{"formula": "BiInSeTe2", "case": "sheet", "xc": "PBE+D3(BJ)", "E_f [eV per atom]": -0.22}
{"formula": "ZrTiSe2S2", "sg": "P-3m1", "case": "2 + 2 superlattice", "xc": "LDA", "E_f [eV per atom]": -1.47}